## asymmetric 52.2° Σ75 (3 -4 0)/(2 -11 10) grain boundary of CsCl-type NiAl with interstitial oxygen, 141 sites prescreened with a machine-learned potential, this one at rank 100 from the most stable, 0.81 solute atoms per square nanometre
r²SCAN results
remark: not checked against measurements; may depend on the cell's size
E(segregated) − E(most stable site in bulk NiAl): -0.34 eV